Simulation summary

According to r2SCAN+rVV10, the reaction SiH4(g) + Cl* → H* + SiH3Cl(g) (exchange with a surface group; the two bonds swap partners) at a surface Si atom on Cl-covered Si(001)-2×1, strained by +1.5% in its plane (surface cell area 2.44 nm²) has a length of the new H-Si bond in the product of 1.49 Å.
According to r2SCAN+rVV10, the reaction SiH2Cl* → SiHCl* + H* (decomposition of an adsorbed fragment; the group's H moves to a surface Si atom that is three or more bonds from its site, and its Si atom bonds to a surface Si atom that is two bonds from its site) at the two atoms of one dimer (Si-SiH2Cl and Ge-Cl) on otherwise clean Si(001)-(2×1) surface (surface cell area 2.36 nm²) (remark: a bare dimer is flat rather than buckled in some state) has a length of the new H-Si bond in the product of 1.49 Å and a length of the new Si-Si bond in the product of 2.42 Å.